Computed values

Within PBE, Hf2ON2 in No. 164 is found to have an average volume per atom of 12 Å³/atom. Na2NiFe2O5 in No. 11 was studied in r2SCAN+U, where its average volume per atom equals 10 Å³/atom. Within HSE06, Li2ThSe3 in No. 146 is found to have a theoretical E_gap of 3.5 eV. Within r²SCAN, Na2HgO2 in No. 70 is found to have a crystallographic density Dx of 5.80 g cm⁻³, a signed distance to the hull of all other phases (positive above) of 59 meV atom⁻¹ and an atomisation energy per atom of 2.81 eV atom⁻¹. Within r²SCAN, Li3Fe4S7 in No. 146 is found to have a heat of formation of -0.9 eV atom⁻¹. RuSi4P4 in Cc was studied in r²SCAN, where its net magnetization equals 0.0 Bohr magnetons per atom. LiYCdTe3 in No. 160 was studied in r2SCAN+rVV10, where its net magnetization equals 0.0 Bohr magnetons per atom. CaEuRu4P4 in No. 123 was studied in r²SCAN, where its G equals 70 GPa and its Young's modulus of elasticity equals 168 GPa. Within r2SCAN+rVV10, KVBr3 in Pnma is found to have an average volume per atom of 28 Å³/atom. MoPt3 in No. 59 was studied in r²SCAN, where its crystallographic density Dx equals 18.61 g cm⁻³, its signed distance to the hull of all other phases (positive above) equals 18 meV atom⁻¹, its atomisation energy per atom equals 5.97 eV atom⁻¹ and its density of states at the Fermi level equals 0.71 per eV per atom. Within r2SCAN+U, Sr2MnO4F2·H2O in No. 113 is found to have a crystallographic density Dx of 3.80 g cm⁻³ and a signed distance to the hull of all other phases (positive above) of 76 meV atom⁻¹. Within r²SCAN, NbFeSi in No. 62 is found to have a heat of formation of -0.6 eV atom⁻¹. Within r²SCAN, LiCuS in No. 63 is found to have an average volume per atom of 20 Å³/atom. BaGeTeO6 in No. 149 was studied in r²SCAN, where its bulk modulus B equals 106 GPa. Ni6Pa2O11 in No. 139 was studied in r2SCAN+U, where its maximum on-site magnetic moment equals 1.66 μ_B, its magnetization equals 0.00 T and its energy of the lowest non-ferromagnetic order relative to the ferromagnetic state equals -81 meV per magnetic atom. Within PBE+U, CaZnMn2O4 in Cmmm is found to have an average volume per atom of 12 Å³/atom. K3YF6 (potassium hexafluoroyttrate) in No. 225 was studied in HSE06, where its average volume per atom equals 20 Å³/atom. CdHfBr6 in P-31c was studied in r2SCAN+rVV10, where its net magnetization equals 0.0 Bohr magnetons per atom. Na4Cu10S9 in P3m1 was studied in r²SCAN, where its average volume per atom equals 17 Å³/atom. Mo7O(P2O7)6 in No. 1 was studied in a learned potential, harmonic, on a structure that the potential relaxed and DFT didn't, where its lowest Γ-point optical phonon frequency from a machine-learned potential (negative if imaginary) equals 57 cm⁻¹, its highest Γ-point phonon frequency without LO-TO splitting (machine-learning potential) equals 1252 cm⁻¹, its lowest cell-doubling zone-boundary phonon frequency (MLIP, imaginary modes shown as negative) equals 32 cm⁻¹, its wavenumber of the largest imaginary mode from a machine-learned force field (written as negative, 0 if absent) equals 0 cm⁻¹, its maximum phonon frequency (machine-learning potential) equals 1253 cm⁻¹ and its average vibrational frequency calculated with a machine-learned force field equals 520 cm⁻¹. Within HSE06, LiBaSb in No. 62 is found to have a theoretical E_gap of 1.1 eV. Within r²SCAN, NbN (niobium nitride) in No. 225 is found to have a crystallographic density Dx of 8.27 g cm⁻³, a signed distance to the hull of all other phases (positive above) of 229 meV atom⁻¹, an atomisation energy per atom of 6.70 eV atom⁻¹ and a density of states at the Fermi level of 0.44 per eV per atom. In the lab, NbN (Fm-3m) shows a density of 8.47 g/cm³ (cubic, 298 K) and a cohesive energy of 7.49 eV per atom (NaCl type). Within r²SCAN, Li5Mg3Pt8 in No. 221 is found to have an average volume per atom of 14 Å³/atom. NaMnFeH7 in No. 44 was studied in PBE, where its maximum on-site magnetic moment equals 3.40 μ_B, its magnetization equals 0.71 T and its energy of the lowest non-ferromagnetic order relative to the ferromagnetic state equals 3 meV per magnetic atom.